Simulation summary

InGa2P2As in I-4m2 (at 0.5 GPa) was studied in GFN1-xTB (tight binding) (remark: without LO-TO splitting), where its ω_max(Γ) equals 341 cm-1.

Within PET-MAD-S 1.6 (machine-learned potential), Ba₆Cu₂AuBi₃ in Immm (remark: without LO-TO splitting) is found to have an ω_max(Γ) of 99 cm-1.

Within hybrid DFT (HSE06), FePt₂ in Immm (remark: doubtful: it relaxed to a cell whose proportions differ from the given one's by over 8%; without LO-TO splitting) is found to have an ω_max(Γ) of 225 cm-1.

Within DFT (PBEsol), BaInAlGe₂ in P3m1 (remark: without LO-TO splitting) is found to have an ω_max(Γ) of 252 cm-1.